Cl on the clean (001) surface of monoclinic ZrO2, surface coverage 0.93 /nm²
functional: r2SCAN+rVV10
remark: the surface is metastable, as it has a lower form; a bond of the surface opens
deformation energy of the surface: 2.63 eV
interaction energy of the deformed adsorbate and surface: -4.92 eV
nonlocal dispersion term of the adsorption energy: -0.19 eV
zero-point energy change on adsorption: 0.03 eV
highest harmonic wavenumber of the adsorbate: 312 cm-1

atomic O adsorbed on bare β-Si3N4(10-10), coverage 0.76 per nm²
functional: r2SCAN+rVV10
remark: a bond of the surface opens
deformation energy of the surface: 2.11 eV
interaction energy of the deformed adsorbate and surface: -8.81 eV
nonlocal dispersion term of the adsorption energy: -0.04 eV
zero-point energy change on adsorption: 0.10 eV
highest harmonic wavenumber of the adsorbate: 829 cm-1

Pt(MeCp)Me3 adsorbed on Ge(100)-(2×1), with one H on each dimer atom, undissociated, 0.78 molecules/nm²
functional: r2SCAN+rVV10
deformation energy of the surface: 0.01 eV
deformation energy of the adsorbate: 0.02 eV
interaction energy of the deformed adsorbate and surface: -0.56 eV
nonlocal dispersion term of the adsorption energy: -0.46 eV

O3 adsorbed on a free-standing hexagonal BN monolayer, undissociated, 0.74 molecules/nm²
functional: r2SCAN+rVV10
deformation energy of the surface: 0.00 eV
deformation energy of the adsorbate: 0.00 eV
interaction energy of the deformed adsorbate and surface: -0.26 eV
nonlocal dispersion term of the adsorption energy: -0.13 eV
zero-point energy change on adsorption: 0.02 eV
highest harmonic wavenumber of the adsorbate: 1191 cm-1

WOCl4/Si(100)-p(2×2), clean surface with buckled dimers, undissociated, 0.85 molecules/nm²
functional: r2SCAN+rVV10
remark: the program warned about an electronic state; not fully relaxed; at best metastable, as a reacted form is lower in r2SCAN+rVV10
deformation energy of the surface: 1.19 eV
deformation energy of the adsorbate: 1.58 eV
interaction energy of the deformed adsorbate and surface: -5.40 eV
nonlocal dispersion term of the adsorption energy: -0.50 eV
zero-point energy change on adsorption: 0.00 eV
highest harmonic wavenumber of the adsorbate: 852 cm-1

NO adsorbate on the (0001) surface of α-quartz SiO2 with a geminal silanol coverage of 9.7 per nm², undissociated, 0.70 molecules/nm²
functional: r2SCAN+rVV10
deformation energy of the surface: 0.00 eV
deformation energy of the adsorbate: 0.00 eV
interaction energy of the deformed adsorbate and surface: -0.18 eV
nonlocal dispersion term of the adsorption energy: -0.09 eV
zero-point energy change on adsorption: 0.02 eV
highest harmonic wavenumber of the adsorbate: 1959 cm-1

Ta(NtBu)(NEt2)3 adsorbed on bare monoclinic HfO2(-111), undissociated, 0.57 molecules/nm²
functional: r2SCAN+rVV10
deformation energy of the surface: 1.09 eV
deformation energy of the adsorbate: 2.39 eV
interaction energy of the deformed adsorbate and surface: -6.30 eV
nonlocal dispersion term of the adsorption energy: -1.50 eV

SiF2 bound to hydroxylated α-Al2O3(0001), areal density of bridging OH 15.3/nm², undissociated, 0.73 molecules/nm²
functional: r2SCAN+rVV10
deformation energy of the surface: 0.54 eV
deformation energy of the adsorbate: 0.08 eV
interaction energy of the deformed adsorbate and surface: -2.14 eV
nonlocal dispersion term of the adsorption energy: -0.23 eV
zero-point energy change on adsorption: 0.05 eV
highest harmonic wavenumber of the adsorbate: 753 cm-1